DFT results

hexagonal AgZr3 (space group P-6m2) was studied in DFT (r2SCAN), where its theoretical energy gap equals 0.0 eV.